DFT results

Formula	Symmetry	Case	Theory	Calculated band gap E_g [eV]	experiment
CaGeTeSe	P2/m	-	LDA (VWN)	1.25	-
MoLa6O12	R-3	at 2 GPa	vdW-DF-cx	2.48	-
ZnMg2O3	I4/mmm	+2.4% uniaxial strain along [110]	hybrid DFT (HSE06)	4.26	-
tungsten trioxide	Pm-3m	+6.75% shear strain between [001] and [110]	HISS+SOC	2.09	unstrained WO3 (P21/c): band gap = 2.7 eV (indirect)
SnCu2Ag	Amm2	-	SOGGA	0.00	-
IrCsTe2	P6_3/mmc	-	DSH	1.63	-
NiCrSe2	P-31m	on the lattice of TiCrSe2	PBEsol+SOC	0.00	-
ThCr2Si2-type Ir2GdSi2	-	+1% biaxial strain in the (001) plane	DFT (r2SCAN)	0.00	-